When CsCuO2 (Cmcm, No. 63) (+1.5% (001) biaxial strain, out-of-plane dimension fixed) is calculated with TPSS (remark: doubtful), the hole effective mass (harmonic mean over directions) is 2.331 m_0.

When β-O2Sb is calculated with DFT-PBEsol, the hole effective mass (harmonic mean over directions) is 1.264 m_0.

We ran r2SCAN+D3(BJ) on CdMgO4Zn2 (Amm2, No. 38) (+0.75% [010] uniaxial strain) and found that its hole effective mass (harmonic mean over directions) is 0.676 m_0, its strain energy is 0.214 meV per atom and its longitudinal stress in uniaxial tension (+) or compression (−) is 0.751 GPa.

We ran DFT-PBEsol on CdMgO6Sn2 (Pmn21, No. 31) (+1.5% biaxial strain parallel to (001)) (remark: doubtful) and found that its hole effective mass (harmonic mean over directions) is 1.649 m_0.

When Cd5S5SeZn (P2, No. 3) is calculated with DFT (r2SCAN), the hole effective mass (harmonic mean over directions) is 0.364 m_0.

When GeO6Si2 (C2, No. 5) (+0.75% biaxial strain parallel to (001)) is calculated with revPBE+D3(BJ) (remark: doubtful), the hole effective mass (harmonic mean over directions) is 3.230 m_0.

We ran GFN1-xTB (tight binding) on N8PbSi5 (I-4, No. 82) and found that its hole effective mass (harmonic mean over directions) is 1.681 m_0.

When SnSi2GeSe8 (P2) is calculated with DFT-PBEsol, the hole effective mass (harmonic mean over directions) is 1.496 m_0.